[SevenNet-l3i5+D3(BJ) (machine-learned potential)] In3PAs2 [P3m1], neutral P-on-As antisite (P(As)) (site 1 of 2), 24-atom cell, μ_i = μ_i(pure element): defect formation energy = -0.06 eV
[LDA] ordered ZrSe0.5Te1.5 [P3m1], neutral Se-site vacancy (V(Se)), 24-atom cell, μ_i = μ_i(pure element) (remark: doubtful: it includes the strain energy of another functional's geometry): defect formation energy = 3.83 eV
[r2SCAN] Ti2CS [P63/mmc], neutral C interstitial, 32-atom cell, from the pure elements: defect formation energy = 3.46 eV
[PBE] Sn2GeSeTe2 [P3m1], neutral Sn-on-Se antisite, 24-atom cell, from the pure elements (remark: doubtful: it includes the strain energy of another functional's geometry): defect formation energy = 1.55 eV